{"formula": "tetragonal CdZnHg2Te4", "sg": "I-42m", "xc": "HSE06", "remark": "doubtful: it includes the strain energy of another functional's geometry", "excess enthalpy over a mechanical mixture of P-4m2 HgZnTe2 and P-4m2 HgCdTe2 [meV per atom]": -0.656}